beta-silicon nitride, -2.4% uniaxial strain along [0001], other dimensions held by GFN1-xTB (tight binding) → electron effective mass 1.19 m0 [experiment: Si3N4 (amorphous): electron mass 0.5 m_e (film, approximate value)]